Computed values

Task: estimate the ωB97M-V//ωB97X-D3(BJ) result for gaseous CoCp(C2Me2)(CO)⁺ (cation of: (2-butyne)(carbonyl)(cyclopentadienyl)cobalt).
Answer: spin degeneracy of the electronic ground state 2

Q: What does HSE06 ΔSCF on r2SCAN+rVV10 geometries give for a C atom (bonded to 3 H and N; C-N 1.44 Å; one of 7 alike) of intact adsorbed Sn(NMe2)4 on clean (-111) face of HfO2 in the monoclinic phase (areal coverage of 0.76 per square nanometer) (remark: not checked against measurements)?
A: The C 1s core-level shift relative to C bonded to 3 H and N in gas-phase Sn(NMe2)4 is -0.79 eV.